Computed values

- single Mg atom adsorbed on Hf(0001): DFT (PBEsol) distance to the nearest Hf atom (at its lowest site) 3.00 Å, height above the clean surface's outermost atom (at its lowest site) 2.37 Å, magnitude of its Hirshfeld spin moment (at its lowest site) 0.00 μB